DFT results

crystal & space group & theory & wavelength (dip in reflectance) [nm] & reflectance (dip in reflectance) [%] \\
\hline
CuSc2Zn16 & R3m & r²SCAN & 610 & 54 \\